First-principles data

* A15 Nb₃Al (Pm-3n), chromium on the niobium site (Cr_Nb), sublattice concentration 1/24: MACE-MPA-0 (machine-learned potential) substitution energy 0.50 eV
* Mg₄As₃ (I-43d), lead on the magnesium site (Pb_Mg), sublattice concentration 1/16: DFT-LDA (remark: doubtful: it includes the strain energy of another functional's geometry) substitution energy 1.31 eV
* perovskite NaUO₃, chlorine on the oxygen site (Cl_O) (4-fold site), sublattice concentration 1/24: MS0 (remark: doubtful: it includes the strain energy of another functional's geometry) substitution energy 3.60 eV
* B2 MnPd, cadmium on the palladium site (Cd_Pd), sublattice concentration 1/16: DFT (PBEsol) (remark: not the ground state) substitution energy 0.97 eV
* Ba₂YPd₃Sb₄ (C222), platinum on the palladium site (Pt_Pd) (4-fold site), sublattice concentration 1/9: r2SCAN meta-GGA substitution energy 0.02 eV
* RuIrCuAl (P4mm), silver on the copper site (Ag_Cu), sublattice concentration 1/8: r2SCAN-L (remark: doubtful: it includes the strain energy of another functional's geometry) substitution energy 1.17 eV
* Cu3AsS4 (P-43m), Bi substituting for As, 1 in 4: PET-MAD-S 1.6 (machine-learned potential) substitution energy -0.06 eV
* Zn4SSe3 (P-4m2), Al substituting for Zn (next to 4 Se), 1 in 16: HSE06 hybrid DFT (remark: doubtful: it includes the strain energy of another functional's geometry) substitution energy 1.52 eV
* LaPd₈In₂ (P-1), gold on the palladium site (Au_Pd) (site 4 of 4), sublattice concentration 1/24: r2SCAN meta-GGA substitution energy 0.13 eV
* Pt5Sn2 (P4/mmm), Pd substituting for Pt (12-fold site), 1 in 20: GAM substitution energy -0.22 eV
* TiV₂Ir (F-43m), niobium on the vanadium site (Nb_V) (next to 4 Ti and 4 V), sublattice concentration 1/16: r2SCAN+rVV10 substitution energy 0.24 eV
* Cs₂GeAs₂ (Ibam), sulfur on the arsenic site (S_As), sublattice concentration 1/12: DFT-LDA (remark: doubtful: it includes the strain energy of another functional's geometry) substitution energy -0.66 eV
* PbZn3S4 (P-43m), Al substituting for Zn, 1 in 12: r2SCAN meta-GGA substitution energy 0.61 eV
* L12 TiPd3 (Pm-3m), Co substituting for Pd, 1 in 24: DFT (PBEsol) substitution energy 0.55 eV
* Ba₃Mg₄La (P4/mmm), calcium on the lanthanum site (Ca_La), sublattice concentration 1/4: r2SCAN+D3(BJ)-ATM substitution energy 0.07 eV
* bridgmanite (MgSiO₃) (Pnma), indium on the magnesium site (In_Mg), sublattice concentration 1/8: DFT (PBEsol) substitution energy 6.22 eV